DFT results

crystal	symmetry	case	functional	result
InGaSSe	-	sheet, +1% uniaxial strain along a shortest lattice vector	PBE	m_e* 0.20 m_0
Li₅CdAg₆Sn₄	Fmm2	uniaxial [001] strain of -1%	PBE	density of states within about 0.4 eV of the Fermi energy 0.276 states/eV per atom; E_strain 0.361 meV per atom; σ (uniaxial, tension positive) -0.567 GPa
ordered In₁.₅Al₀.₅O₃	R3	-	PBEsol	C33 239.5 GPa; C44 72.16 GPa; polycrystalline Poisson's ratio ν (Hill average) 0.311; longitudinal acoustic velocity (polycrystalline average) 6.471 km s⁻¹; aggregate shear-wave velocity V_S 3.390 km s⁻¹; Debye temperature from elastic wave velocities 499.2 K
CoNiSi	F4̄3m	-	r²SCAN	density of states within about 0.2 eV of the Fermi energy 1.188 states/eV per atom; Fermi velocity averaged over the Fermi surface 2.546 10⁵ m/s; spin polarization P close to the Fermi level -64.88 %; largest atomic spin magnetic moment 1.631 μB